Simulation summary

We ran DFT-r2SCAN on TaNi7 (space group I4/mmm) and found that its ΔH_f is -0.12 eV atom⁻¹. When Sc2Ir3Ga9 (space group Cmcm) is calculated with DFT-r2SCAN, the ΔH_f is -0.66 eV atom⁻¹.